Calculated properties

crystal	symmetry	functional	calculated band gap [eV]
tetragonal SrMnZnP	P4/nmm	DFT-HSE06	0.00
orthorhombic ZnHg₃STe₃	Pmm2	DFT-HSE06	0.25